Calculated properties

When a (100) film of Zr3Ga3Al (about 10 Å thick (on the ordered crystal's own axes), with Ge for the outermost Al) is calculated with DFT (LDA), the work function is 3.94 eV.

We ran hybrid DFT (HSE06) on the LaFe (11-20) surface (R-3m, #166) (thickness t = 5.9 Å) (remark: doubtful) and found that its work function is 2.79 eV.

We ran r2SCAN+SOC on the HfIrSn (110) surface (F-43m, #216) (thickness t = 8.9 Å) and found that its work function is 4.13 eV.

We ran TM on the YPtPdIn (110) surface (F-43m, #216) (thickness t = 11.8 Å) and found that its work function is 3.68 eV.